Calculated properties

With r2SCAN, we obtain for Pd₅Sr₂As₄ in #69 an absolute value of the nuclear quadrupole coupling constant of arsenic of 42.1 MHz and a highest NQR transition frequency for As of 23.8 MHz. Calculations on AgCu₄Pd₁₅ in #123 with r2SCAN yield a N(EF) of 1.06 per eV per atom. With r2SCAN, we obtain for W₂Fe₂Ca₃O₁₂ in #160 a Néel point of 84 K, a T_MFA of 116 K, a θCW of -214 K, a bandwidth of spin-wave excitations of 17 meV, a maximum magnon velocity v_max of 12 km s⁻¹ and a lowest spin-wave speed c_min of 8.1 km s⁻¹. Calculations on C₁₁H₁₈O₄ in #4 with r2SCAN+rVV10 yield an effective hole mass parallel to b of 8.0 m₀, a hole eff. mass (13° from a) of 12 m₀ and a hole effective mass at 13 degrees from the direction perpendicular to the ab plane of 38 m₀. Calculations on IrFe₂Mn in #123 with r2SCAN yield a N(EF) of 0.47 per eV per atom. With r2SCAN, we obtain for Sc4ZrGa5 in P4/mmm a number of electrons in occupied 3d states per Sc atom of 1.9, a centroid of the occupied Sc 3d PDOS (EF = 0) of -1.84 eV, a number of electrons in occupied 4d states per Zr atom of 3.2, a centroid of the occupied Zr 4d PDOS (EF = 0) of -1.93 eV, a number of electrons in occupied 4s states per Ga atom of 1.2 and a centroid of the occupied Ga 4s PDOS (EF = 0) of -6.64 eV. With r2SCAN, we obtain for FeMn₃Ta₂ in #194 a total DOS at the Fermi energy calculated with SOC of 0.73 per eV per atom and an E_coh with spin-orbit coupling of 4.97 eV atom⁻¹. Calculations on AuAg₄Pt in #12 with r2SCAN yield a shear modulus μ of 36.2 GPa, a Young's modulus of 99.6 GPa, a Poisson's coefficient ν of 0.38, a crystal density of 13.5 g/cm^3, a B of 133 GPa and a universal elastic anisotropy index of 1.3.